Simulation summary

* the reaction Nb(CH3)3Cl2* → Nb(CH3)2Cl2* + CH3* on Si-terminated NbSi2(10-12) precovered with 13.7 Si per nm², 1.53 nm² cell: rev-vdW-DF2 (remark: the layer has a lower arrangement that the search missed; the barrier may be too high, as the path starts above the reactants' lowest state) transition-state Nb–C bond length for the bond being broken 2.36 angstrom, magnitude of the imaginary vibrational wavenumber at the saddle point, slab kept rigid 67 cm-1, net atomic Bader charges summed over the adsorbate in the transition state -0.42 e, ΔE_ZPE‡ for the forward reaction 0.03 eV